First-principles data

We ran r2SCAN on an O atom (bonded to 2 In, 1 Ga and 1 Zn; 3.38 Å from the defect) at an O vacancy holding one H (charge +1; as H on metal; the missing O was bonded to 1 In, 1 Ga and 2 Zn; nearest metals Zn at 2.1 Å, Ga at 2.1 Å, In at 2.1 Å, Zn at 2.3 Å and Zn at 3.3 Å) in amorphous InGaZnO₄ (a-InGaZnO₄) (remark: not checked against measurements; a learned potential made the glass; without the cell's charged background, about 0.2 eV higher per unit of positive charge; with the core hole its sign may differ) and found that its initial-state ΔBE(O 1s) vs. the O mean in the defect-free film is 0.25 eV and its initial-state oxygen 1s core-electron binding energy minus that of the same atom without the defect is -0.01 eV.